Computed values

Q: What does r²SCAN give for an O atom (bonded to 2 Ga and 2 Zn; 3.11 Å from the defect) at interstitial H (charge -1; as H on metal; nearest metals Zn at 1.7 Å, Zn at 1.7 Å, Ga at 3.1 Å, Ga at 3.2 Å and Ga at 3.4 Å) in amorphous Ga-Zn oxide (Ga:Zn = 1:1) (remark: such values missed their lab check; a learned potential made the glass; usually not the lowest form at this charge)?
A: The ¹⁷O quadrupole coupling constant (C_Q) is 3.49 MHz and the electric field gradient asymmetry parameter is 0.78.

Q: What does r²SCAN with semicore states give for an O atom (bonded to 2 In and 2 Zn at 1.96 to 2.19 Å) in amorphous indium gallium zinc oxide with an atomic ratio of In:Ga:Zn = 1:1:4 (quenched structure 5, no defects) (remark: such values missed their lab check; a learned potential made the glass)?
A: The ¹⁷O quadrupole coupling constant (C_Q) is -1.79 MHz.

Q: What does r²SCAN give for an O atom (bonded to 1 In, 1 Ga and 2 Zn; to 1 In, 1 Ga and 1 Zn without the defect; 2.58 Å from the defect) at interstitial H (charge -1; as a hydroxyl; nearest metals Zn at 2.4 Å, Ga at 2.5 Å, Ga at 2.5 Å, Ga at 2.6 Å and Zn at 3.3 Å) in amorphous indium gallium zinc oxide with an atomic ratio of In:Ga:Zn = 2:1:3 (remark: such values missed their lab check; a learned potential made the glass; metals trap two of the electrons, and in HSE06 such forms are almost never as stable as charge +1; includes a lasting rearrangement of the glass)?
A: The ¹⁷O quadrupole coupling constant (C_Q) is 4.61 MHz and the electric field gradient asymmetry parameter is 0.21.

Task: estimate the LAK on r²SCAN geometries result for an O atom (bonded to 2 In, 1 Ga and 1 Zn; to 1 In, 1 Ga and 1 Zn without the defect; 2.70 Å from the defect) at interstitial H (charge -1; as H on metal; nearest metals Zn at 1.6 Å, Ga at 1.8 Å, Ga at 2.6 Å, Ga at 3.2 Å and In at 3.2 Å) in amorphous indium gallium zinc oxide with an atomic ratio of In:Ga:Zn = 1:2:1 (remark: such values missed their lab check; a learned potential made the glass; usually not the lowest form at this charge; includes a lasting rearrangement of the glass).
Answer: ¹⁷O quadrupole coupling constant (C_Q) 6.00 MHz

Q: What does LAK on r²SCAN geometries give for an O atom (bonded to 1 In, 2 Ga and 1 Zn at 1.89 to 2.17 Å) in amorphous InGaZnO$_{4}$ generated with a cooling rate of 3 K/ps (quenched structure 6, no defects) (remark: such values missed their lab check; a learned potential made the glass)?
A: The ¹⁷O quadrupole coupling constant (C_Q) is 2.79 MHz.

Task: estimate the r²SCAN result for an O atom (bonded to 1 In and 3 Zn; 2.35 Å from the defect) at an O vacancy with one H 2.1 Å away (charge -1; as H on metal; the missing O was bonded to 2 In and 2 Zn; the metals nearest to the vacant site are Zn at 1.7 Å, In at 2.0 Å, Zn at 2.3 Å, In at 2.6 Å and Zn at 2.6 Å) in amorphous In-Zn oxide (In:Zn = 1:3) (remark: such values missed their lab check; a learned potential made the glass; it may ionize in a larger cell; metals trap two of the electrons, and in HSE06 such forms are almost never as stable as charge +1).
Answer: ¹⁷O quadrupole coupling constant (C_Q) 2.41 MHz and electric field gradient asymmetry parameter 0.31

Task: estimate the r²SCAN with semicore states result for an O atom (bonded to 3 In and 1 Ga at 1.97 to 2.31 Å) in amorphous In-Ga-O with In:Ga = 2:1 (quenched structure 5, no defects) (remark: such values missed their lab check; a learned potential made the glass).
Answer: ¹⁷O quadrupole coupling constant (C_Q) 3.66 MHz

Task: estimate the r²SCAN result for an O atom (bonded to 1 In and 2 Ga; 3.92 Å from the defect) at an O vacancy holding one H (charge -1; as H on metal; the missing O was bonded to 1 In and 2 Ga; nearest metals Ga at 1.3 Å, Ga at 1.8 Å, In at 2.4 Å, Ga at 3.1 Å and Ga at 3.6 Å) in amorphous In-Ga-O with In:Ga = 1:5 (remark: such values missed their lab check; a learned potential made the glass; the structure isn't a minimum in HSE06; it may ionize in a larger cell; metals trap two of the electrons, and in HSE06 such forms are almost never as stable as charge +1).
Answer: ¹⁷O quadrupole coupling constant (C_Q) 5.21 MHz and electric field gradient asymmetry parameter 0.40

Task: estimate the r²SCAN with semicore states result for an O atom (bonded to 2 In and 2 Ga at 1.86 to 2.37 Å) in amorphous indium gallium zinc oxide with an atomic ratio of In:Ga:Zn = 3:2:1 (quenched structure 7, no defects) (remark: such values missed their lab check; a learned potential made the glass; the sign means little, as η is near 1).
Answer: ¹⁷O quadrupole coupling constant (C_Q) 2.88 MHz

Q: What does r²SCAN with semicore states give for an O atom (bonded to 4 Zn at 1.88 to 2.01 Å) in amorphous In-Zn-O with In:Zn = 1:5 (quenched structure 4, no defects) (remark: such values missed their lab check; a learned potential made the glass)?
A: The ¹⁷O quadrupole coupling constant (C_Q) is 1.19 MHz.

Task: estimate the r²SCAN result for an O atom (bonded to 3 In and 1 Zn; 2.97 Å from the defect) at interstitial H (charge +1; as a hydroxyl; nearest metals In at 2.6 Å, In at 2.7 Å, In at 2.7 Å, In at 2.8 Å and In at 2.9 Å) in amorphous In-Zn oxide (In:Zn = 1:1) (remark: such values missed their lab check; a learned potential made the glass).
Answer: ¹⁷O quadrupole coupling constant (C_Q) 1.89 MHz and electric field gradient asymmetry parameter 0.64

Q: What does r²SCAN with semicore states give for an O atom (bonded to 2 Ga and 1 Zn at 1.82 to 1.97 Å) (the higher in coupling of 2 such) in amorphous Ga-Zn-O with Ga:Zn = 5:1 (quenched structure 4, no defects) (remark: such values missed their lab check; a learned potential made the glass)?
A: The ¹⁷O quadrupole coupling constant (C_Q) is 5.82 MHz.

Task: estimate the r²SCAN result for an O atom (bonded to 1 In and 2 Ga; 2.64 Å from the defect) at an O vacancy holding two H (charge +2; as one H on metal and a hydroxyl; the missing O was bonded to 2 In and 1 Ga; nearest metals Ga at 1.9 Å, In at 2.7 Å, Ga at 3.0 Å, Ga at 3.2 Å and In at 3.4 Å) in amorphous In-Ga-O with In:Ga = 1:2 (remark: such values missed their lab check; a learned potential made the glass).
Answer: ¹⁷O quadrupole coupling constant (C_Q) 5.61 MHz and electric field gradient asymmetry parameter 0.69

Task: estimate the r²SCAN with semicore states result for an O atom (bonded to 3 Ga and 2 Zn at 1.90 to 2.48 Å) in amorphous In-Ga-Zn oxide (In:Ga:Zn = 1:4:1) (defect-free, quenched sample 4) (remark: such values missed their lab check; a learned potential made the glass).
Answer: ¹⁷O quadrupole coupling constant (C_Q) 3.06 MHz

Task: estimate the r²SCAN with semicore states result for an O atom (bonded to 1 In, 1 Ga and 1 Zn at 1.81 to 2.08 Å) in amorphous indium gallium zinc oxide with an atomic ratio of In:Ga:Zn = 3:1:1 (quenched structure 6, no defects) (remark: such values missed their lab check; a learned potential made the glass).
Answer: ¹⁷O quadrupole coupling constant (C_Q) 4.56 MHz

Q: What does LAK on r²SCAN geometries give for an O atom (bonded to 4 In; 3.82 Å from the defect) at an O vacancy holding one H (charge +1; as H on metal; the missing O was bonded to 2 In and 1 Ga; nearest metals Ga at 2.0 Å, In at 2.3 Å, In at 2.7 Å, Zn at 3.7 Å and Ga at 3.8 Å) in amorphous indium gallium zinc oxide with an atomic ratio of In:Ga:Zn = 10:1:1 (remark: such values missed their lab check; a learned potential made the glass)?
A: The ¹⁷O quadrupole coupling constant (C_Q) is -2.45 MHz.

Task: estimate the r²SCAN result for an O atom (bonded to 3 Ga; 3.08 Å from the defect) at an O vacancy (charge 0; the missing O was bonded to 2 Ga and 1 Zn; nearest metals Ga at 1.4 Å, Zn at 1.7 Å, Ga at 1.8 Å, Zn at 3.3 Å and Ga at 3.5 Å) in amorphous Ga-Zn-O with Ga:Zn = 2:1 (remark: such values missed their lab check; a learned potential made the glass).
Answer: ¹⁷O quadrupole coupling constant (C_Q) 4.15 MHz and electric field gradient asymmetry parameter 0.77

Q: What does r²SCAN give for an O atom (bonded to 2 In and 1 Ga; 3.92 Å from the defect) at interstitial H (charge +1; as a hydroxyl; nearest metals Ga at 2.3 Å, Ga at 2.4 Å, Ga at 2.7 Å, Ga at 2.8 Å and In at 2.9 Å) in amorphous In-Ga-O with In:Ga = 1:1 (remark: such values missed their lab check; a learned potential made the glass)?
A: The ¹⁷O quadrupole coupling constant (C_Q) is 4.43 MHz and the electric field gradient asymmetry parameter is 0.79.

Task: estimate the r²SCAN result for an O atom (bonded to 1 In and 3 Zn; to 1 In and 2 Zn without the defect; 3.21 Å from the defect) at two interstitial H from a split H2 (charge 0; as one H on metal and a hydroxyl; the metals nearest to either H are Zn at 1.6 Å, Zn at 1.7 Å, In at 2.6 Å, Zn at 2.6 Å and In at 2.6 Å) in amorphous In-Zn-O with In:Zn = 2:1 (remark: such values missed their lab check; a learned potential made the glass; the sign means little, as η is near 1).
Answer: ¹⁷O quadrupole coupling constant (C_Q) 2.05 MHz and electric field gradient asymmetry parameter 0.91

Q: What does r²SCAN with semicore states give for an O atom (bonded to 4 In at 2.15 to 2.29 Å) in amorphous In-Ga-O with In:Ga = 3:1 (quenched structure 6, no defects) (remark: such values missed their lab check; a learned potential made the glass)?
A: The ¹⁷O quadrupole coupling constant (C_Q) is 2.42 MHz.

Q: What does LAK on r²SCAN geometries give for an O atom (bonded to 4 In at 2.18 to 2.30 Å) in amorphous In-Zn-O with In:Zn = 5:1 (quenched structure 6, no defects) (remark: such values missed their lab check; a learned potential made the glass)?
A: The ¹⁷O quadrupole coupling constant (C_Q) is 1.69 MHz.

Task: estimate the LAK on r²SCAN geometries result for an O atom (bonded to 4 Zn; 3.81 Å from the defect) at interstitial H (charge -1; as a hydroxyl; nearest metals In at 2.4 Å, Zn at 2.5 Å, Zn at 2.5 Å, In at 2.6 Å and Zn at 3.4 Å) in amorphous In-Zn-O with In:Zn = 1:2 (remark: such values missed their lab check; a learned potential made the glass; it may ionize in a larger cell; metals trap two of the electrons, and in HSE06 such forms are almost never as stable as charge +1).
Answer: ¹⁷O quadrupole coupling constant (C_Q) -2.50 MHz

Q: What does HSE06 on r²SCAN geometries give for an O atom (bonded to 1 In, 1 Ga and 1 Zn; 3.87 Å from the defect) at interstitial H (charge -1; as a hydroxyl; nearest metals Zn at 2.4 Å, In at 2.7 Å, In at 3.1 Å, Ga at 3.1 Å and Ga at 3.2 Å) in amorphous indium gallium zinc oxide with an atomic ratio of In:Ga:Zn = 4:1:1 (remark: such values missed their lab check; a learned potential made the glass; it may ionize in a larger cell; metals trap two of the electrons, and in HSE06 such forms are almost never as stable as charge +1; includes a lasting rearrangement of the glass)?
A: The ¹⁷O quadrupole coupling constant (C_Q) is 6.00 MHz.

Q: What does HSE06 on r²SCAN geometries give for an O atom (bonded to 3 Ga; 3.14 Å from the defect) at interstitial H (charge +1; as a hydroxyl; nearest metals Ga at 2.4 Å, Ga at 2.5 Å, Ga at 3.0 Å, Ga at 3.1 Å and Ga at 3.2 Å) in amorphous Ga$_{2}$O$_{3}$ (a-Ga$_{2}$O$_{3}$) (remark: such values missed their lab check; a learned potential made the glass)?
A: The ¹⁷O quadrupole coupling constant (C_Q) is 6.17 MHz.